Computed values

PBEsol on r2SCAN+rVV10 geometries predicts that a shorted capacitor of polar (Pca21) Hf0.5Zr0.5O2 (001) between Mo(110) electrodes (8 cation planes thick, ordered alloy, bcc Mo strained to fit the film, abrupt single-domain model, polarization counted from cubic fluorite, with Mo in place of all the outermost cations and 1 O added for each outermost cation at its top interface, polarized toward the top interface) (remark: not checked against measurements) has a Δ(E_CBM − EF) at the top interface relative to the stoichiometric termination of 0.74 eV.